First-principles data

gaseous FeS (name: iron monosulfide) was studied in binary-encounter-Bethe (BEB) theory on Hartree-Fock orbitals with an ωB97M-V threshold (remark: not checked against measurements), where its total electron-impact ionization cross section at 10 eV equals 0.545 Å², its total electron-impact ionization cross section at 12 eV equals 1.70 Å², its total electron-impact ionization cross section at 15 eV equals 3.28 Å², its total electron-impact ionization cross section at 20 eV equals 5.11 Å², its total electron-impact ionization cross section at 30 eV equals 7.14 Å² and its total electron-impact ionization cross section at 50 eV equals 8.28 Å².

Al(N(CH3)2)3 adsorbed on Al/Sc-terminated Al3Sc(111) precovered with 2.0 Me-amd per nm² (2.03 nm² cell, Me-amd: N,N'-dimethylacetamidinate) was studied in optB88-vdW//rev-vdW-DF2 (remark: the same calculation in rev-vdW-DF2 missed its lab check on clean surfaces), where its energy of adsorption (negative = exothermic) equals -1.79 eV and its adsorption energy difference from the bare surface (positive if weaker) equals 0.34 eV.

Within hybrid DFT (HSE06), interstitial K in ScAl7N8 [Cm] (an ordered alloy) (remark: the guest may have taken a host atom's site; this charge state isn't settled) is found to have a distance between K and its nearest neighbor N in the -3 charge state of 2.33 angstrom.

The etch step (*N)Si(OH)3 + H2O(g) + H2O(g) → *NH + H2O(g) + Si(OH)4(g) (H2O breaking the last Si-N back bond, with a second H2O as the proton's relay; once the site has reacted with 2 H2O) on β-Si₃N₄(0001) slab capped with 6.0 OH/nm² and 6.0 NH/nm² (cell area 1.50 nm²) was studied in HSE06-D3(BJ)//r2SCAN+rVV10 (remark: one edge is a state of the slab's back; the reference surface relaxed to a lower form; the surface is metastable, as it has a lower form), where its calculated pre-reaction bandgap of the thin slab with surface states equals 5.02 eV, its highest occupied orbital energy of the initial slab on the absolute vacuum scale equals -7.11 eV, its E_LUMO (slab, before reaction, vs. vacuum) equals -2.09 eV, its calculated electronic gap of the thin slab model at the TS geometry, counting surface states equals 5.05 eV, its calculated post-step slab gap (thin slab, incl. surface states, free of gaseous products) equals 5.02 eV and its highest occupied orbital energy ε_HOMO of the slab relative to E_vac (post-step, any volatile product removed) equals -7.07 eV.

The reaction Al-O + HBr → Al-Br + H-O of one molecule with one Al-O bond in amorphous-phase Al₂SiO₅ (at one 2.09 Å bond picked for a low transition state, with the attacked Al bonded to 5 O, and the leaving O to 1 Si and 2 Al at angles of 92° and 132° to the bond, with the molecule beside it, before it reacts) was studied in r2SCAN+rVV10 (remark: a learned potential made the glass), where its attacked-Al Bader charge equals 2.51 e, its QTAIM charge of the leaving O atom equals -1.66 e, its net atomic charge of the molecule's Br from Bader analysis equals -0.33 e and its Bader charge of the transferred hydrogen equals 0.30 e.

GaN (wurtzite), Be content 12.5% and Ge content 12.5% of cation sites (zero external stress, single Ga₃₆Be₆Ge₆N₄₈ SQS cell, concerted ferroelectric switching via layered hexagonal geometry) was studied in r2SCAN+rVV10, where its average displacement of the anions with respect to the cations equals 1.252 angstrom and its anion effective charge Z_eff averaged over its displacement equals -2.98 e.

Within r2SCAN on HSE06 geometries, a complex of carbon at the oxygen position and carbon at the oxygen position in monoclinic ZrO₂ [No. 14] (charge -1, spin 1/2, on the O site with 4 Zr at a mean 2.21 Å and the O site with 3 Zr at a mean 2.09 Å, about C1 symmetry, nucleus: Zr with 6 O at 2.03 to 2.51 Å and 1 C at 2.26 Å, 2.26 Å from the atom with the most spin) (remark: this charge is never the stable one) is found to have a spin-up minus spin-down electron count in the atom's Voronoi cell of 0.093 electrons.

Within PBEsol on r2SCAN geometries, vacancy-assisted osmium migration in cubic HfN [No. 225] (substitutional on the Hf site, paired with a Hf vacancy, chemical potentials limited by the elemental phases or spontaneous vacancy formation, competing compounds neglected) (remark: the same calculation in r2SCAN missed its lab check; diffusion in real samples may be far faster) is found to have an Ea for diffusion, equilibrium cv, Hf-rich of 4.55 eV and an Ea for diffusion, equilibrium cv, N-rich of 2.65 eV.

Within r2SCAN+rVV10, initially bare Rh(111), after adsorbing 16.1 Cl per nm² (0.75 nm² cell) (remark: a rebuilt layer, which a real surface needn't reach; r2SCAN+rVV10's magnetism here may be an artefact) is found to have a mean net Bader charge before modification, lifted surface Rh atoms bonded to 5 added Cl atoms of -0.05 e and a Bader charge after modification (mean), lifted surface Rh bonded to 5 added Cl of 0.97 e.

InP [P63mc] (wurtzite structure, in tension along [2-1-10], other stresses relaxed) was studied in DFT (r2SCAN), where its d_min(In–P) at peak stress (neighbor pairs of the unstrained lattice) equals 2.55 angstrom and its maximum In–P bond length at peak stress (bonds as defined in the unstrained crystal) equals 2.80 angstrom.

Within ωB97M-V/C-PCM//B3LYP-D4, the aqueous cleavage of the Si-Ge bond of Si(GeH3)(SiH3)(OH)-GeH3 (a cluster model of SiGe) by HF2⁻ (3 further explicit waters, etchant at 1 mol/L, associative path) (remark: this method missed its lab check; the change with temperature is unreliable; ωB97M-V's barriers for Ge and SiGe are far above those from measured etch rates) is found to have a log10 of the reaction rate per bond in 1/s from the Eyring equation at 80 °C with 1 M etchant of 3.0.

An O atom (bonded to 4 In; 2.57 Å from the defect) at an O vacancy holding one H (charge -1; as H on metal; the missing O was bonded to 3 In and 1 Ga; nearest metals In at 1.8 Å, Ga at 1.9 Å, In at 2.4 Å, In at 2.8 Å and In at 3.4 Å) in amorphous In-Ga-Zn oxide (In:Ga:Zn = 10:1:1) was studied in DFT (r2SCAN) (remark: not checked against measurements; a learned potential made the glass; it may ionize in a larger cell; metals trap two of the electrons, and in HSE06 such forms are almost never as stable as charge +1; without the cell's charged background, about 0.2 eV higher per unit of positive charge; with the core hole its sign may differ), where its ΔEB(O 1s, initial state) with respect to the pristine-film O average equals -0.05 eV and its initial-state ΔBE(O 1s) vs. the same atom without the defect equals -0.12 eV.

the aqueous cleavage of the Si-N bond of Si(OSiH3)(NH2)2-NHSiH3 (a cluster model of silicon oxynitride) by F⁻ with NH4⁺ (3 further explicit waters, etchant at 1 mol/L, its parts already together, associative path) was studied in PBE0-D3(BJ)/SMD//B3LYP-D4 (remark: this method missed its lab check; probably overstates the barrier, as another protonated group would leave first; ωB97M-V's Si-N barriers are far below those from measured etch rates), where its activation free energy at 25 °C (largest rise from the reactants or any earlier minimum, on or off the pathway) equals 49.4 kJ mol⁻¹ and its lg(k/s⁻¹) per bond from Eyring theory at 25 °C and c(preassociated etchant) = 1 mol/L equals 4.1.

Within DFT (r2SCAN), Hᵢ diffusion in hexagonal Ti₅Si₃ [No. 193] (at the highest-energy transition state for diffusion along [001], H coordinated by 3 Ti) is found to have a ħω of H (softer of two modes perpendicular to the path, fixed host) of 178 meV and an upper local-mode energy ħω_⊥ of hydrogen transverse to the path (frozen host) of 178 meV.

Within HSE06//r2SCAN+rVV10, the removal of one surface atom as WO2Cl2(g) on initially clean m-WO₃(001) after O → 2 Cl exchange at 5.5 O sites per nm² (1.08 nm² supercell) (remark: not checked against measurements; a rebuilt layer, which a real surface needn't reach; an upper bound) is found to have a removal energy at the easiest site found, with any ligands taken from the surface of 1.08 eV.

Within HISS, a regular Si-N bond near the interface of nitrided SiO2 on Si(001) (0.0 Å into the amorphous SiO2 from interface 2, total charge 0, reaction: Si-N + H2 → Si-H + H-N) (remark: one path at one site in one model; not checked against measurements) is found to have an initial-state energy on the reaction path, measured from the bare neutral site and isolated H₂ of 0.54 eV, an ETS relative to neutral site + H₂(g) of 2.41 eV and a FS energy referenced to the separated reactants, neutral site and gas-phase H₂ of 0.97 eV.

Within DFT (r2SCAN), Cl at a vacancy trap on the Nb sublattice of tetragonal NbAl₃ [No. 139] (remark: not checked against measurements) is found to have a log10 of the vacancy-to-host-atom ratio at which half of the chlorine is trapped at 100 °C of -64.1, a log10 of the vacancy-to-host-atom ratio at which half of the chlorine is trapped at 400 °C of -35.5 and a log10 of the vacancy-to-host-atom ratio at which half of the chlorine is trapped at 800 °C of -22.3.

A Si atom (bonded to 3 O at 1.65 to 1.70 Å and 1 Si at 2.41 Å; 1.2 Å from the defect's centre; 5.1 Å into the amorphous SiO2 from the electrode's outer plane) at an O vacancy (3.9 Å into the amorphous SiO2 from the electrode's outer plane) in a stack of TaN(001)/amorphous SiO₂/TaN(001) with an excess of 4.0 O atoms nm⁻² was studied in r2SCAN ΔSCF (remark: atoms' shifts narrowly missed their lab check; one small model of the interface; the oxide's binding energies are probably too high), where its Si 2p XPS peak position in binding energy (EF = 0, calibrated to one measured peak) equals 102.42 eV.

the wet-etch step in which aqueous HF cleaves the Si-Si bond of the SiF₃-Si(SiH₃)₂GeH₃ cluster representing SiGe (microsolvated by 3 extra waters, 1 mol/L etchant, associative route) was studied in r2SCAN-D4/SMD//B3LYP-D4 (remark: this method missed its lab check), where its Gibbs free energy of association of the separated reactants into the reactant complex at 25 °C equals 25.8 kJ mol⁻¹, its ΔG(INT1, adduct) at 25 °C relative to separated reactants equals 4.1 kJ mol⁻¹, its Gibbs energy at 25 °C of the second transition state, where the silicon–oxygen bond forms, referenced to infinitely separated reactants equals 46.4 kJ mol⁻¹, its second-intermediate free energy referenced to the free reactants (adduct, 25 °C) equals 29.2 kJ mol⁻¹, its Gibbs energy of the third transition state relative to the separated reactants (Si-Si breaks and H transfer, 25 °C) equals 82.4 kJ/mol and its Gibbs free energy of the product complex relative to the separated reactants at 25 °C equals -81.7 kJ mol⁻¹.

Within DFT (r2SCAN), I at a vacancy trap on the Ni sublattice of trigonal Ni₂Al₃ [No. 164] (4 Ni and 5 Al neighbouring I, after migration of one Al from its own sublattice to that of Ni) is found to have an I Bader charge of -0.56 e and an I Bader volume of 25.6 Å3.

Within rev-vdW-DF2, ZrCpCl adsorbed on Al-terminated D023-ZrAl3(110) is found to have a shortest Zr-Al distance (adsorbate Zr, surface Al) of 2.87 angstrom, a shortest Cl-Al distance (adsorbate Cl, surface Al) of 2.37 angstrom, a d_max(Zr-C) within the adsorbate of 2.54 angstrom, a longest carbon-carbon bond length in the adsorbate of 1.43 angstrom and a d_Zr–Cl of the adsorbed species of 2.59 angstrom.

a single N adatom on Mo(211) was studied in DFT (PBEsol) (remark: not checked against measurements), where its Ead, free-atom reference (negative for exothermic adsorption) equals -7.084 eV.

An O atom (bonded to 3 Ga; 2.80 Å from the defect) at an O vacancy (charge 0; the missing O was bonded to 3 Ga and 1 Zn; nearest metals Ga at 1.6 Å, Ga at 1.8 Å, Ga at 2.1 Å, Zn at 2.7 Å and Ga at 3.5 Å) in amorphous GaZnO_x (Ga/Zn = 5/1) was studied in HSE06 on r2SCAN geometries (remark: such values missed their lab check; a learned potential made the glass), where its ¹⁷O NMR quadrupolar coupling parameter C_Q equals 5.74 MHz.

Within optB86b-vdW on r2SCAN geometries, vanadium at the nickel position in cubic Ni₃Si [No. 221] (element-rich limits at μi = μi(pure element) or where a vacancy formation energy reaches zero, other compounds neglected) (remark: not checked against measurements) is found to have a heat of solution of bulk vanadium at the Ni-rich limit of 0.60 eV and a heat of solution of bulk vanadium at the Si-rich limit of -0.01 eV.